Formula & Symmetry & System & Method & Result & expt. \\
\hline
tetragonal perovskite strontium hafnate & - & -1.5% uniaxial strain parallel to [110] & DFT-PBEsol & calculated bandgap energy 4.06 eV & unstrained SrHfO3 (cubic perovskite, Pm-3m): band gap = 6.1 eV \\
CeCuHf2N4 & Cmcm & +0.8% (001) biaxial strain & hybrid DFT (HSE06) & calculated bandgap energy 0.00 eV & - \\
Sn7Se5Te2 & R-3m & [0001]–[1-100] shear strain: +3.38% & DFT-PBEsol & ΔE vs. the undeformed cell 4.812 meV per atom; shear stress 1.634 GPa & - \\
MoSnTe4 & Cmc2_1 & - & mBEEF & magnetization M 0.19 μB/atom & - \\
In3GaAs4 & I4/mmm & -1.6% (001) biaxial strain & DFT (r2SCAN) & average DOS within approximately ±0.2 eV of the Fermi level 0.530 states/eV per atom; ΔE vs. the undeformed cell 6.611 meV per atom; direction-averaged in-plane stress σ_ip (positive for tension) -2.908 GPa & - \\
Cu2ZnGeS2Te2 & C2 & +2.4% (001) biaxial strain & SevenNet-l3i5+D3(BJ) (machine-learned potential) & cell volume per atom 22.6 Å³/atom & - \\
ZrTe (zirconium monotelluride) & F-43m & - & DFT (r2SCAN) & mass density 5.313 g cm⁻³; nearest-neighbor distance averaged over all atoms 2.811 Å; cell parameter a 6.492 Å; smallest separation between any zirconium atom and another atom 2.811 Å & - \\
ZnN6 & C2 & 2 GPa & DFT (r2SCAN) & longest center-to-vertex distance in the Zn coordination polyhedron 2.042 Å; relative change in volume ΔV/V_0 -7.613 % & - \\